Simulation summary

Al$_{3}$Hf$_{2}$Ni in R$\bar{3}$m | DFT-r2SCAN | largest atomic moment: 0.39 μB | magnetisation: 0.00 T | size of the spin polarisation at Fermi level: 0.00 % | lead of parallel spins over the best other order: -12 meV per magnetic atom
WSSe/bismuth oxybromide van der Waals heterostructure | r2SCAN+rVV10 | binding energy: 14.0 meV/Å² | spacing: 3.53 Å | interface dipole: 0.0285 eV
Pnma ScAlO3(100) on Fd-3m Y2Ti2O7(110) | r2SCAN+rVV10 | work of separation: 1.34 J/m² | shortest distance across: 1.97 Å | interface dipole: 0.471 eV
chromium(111)/vanadium pentoxide (001) stack | r2SCAN+rVV10 | shortest distance across: 1.88 Å | interface dipole: -3.50 eV
P4/mmm TiAl(001) on F-43m ErNiSb(100) | r2SCAN+rVV10 | shortest distance across: 2.45 Å | interface dipole: 1.06 eV
Fm-3m Al(100) on I41md TaAs(103) | r2SCAN+rVV10 | work of separation: 1.73 J/m² | shortest distance across: 2.50 Å | contact potential: -0.510 eV
rubidium trisulfide (110)/hexagonal gallium nitride (10$\bar{1}$0) junction, coincidence cell 2 | r2SCAN+rVV10 with HSE06 band edges | valence offset (film less substrate): 0.471 eV | conduction offset (film less substrate): -0.333 eV
P63/mmc Mg(0001) on R-3c Zr3O(0001) | r2SCAN+rVV10 | work of separation: 2.43 J/m² | shortest distance across: 2.94 Å | contact potential: -0.546 eV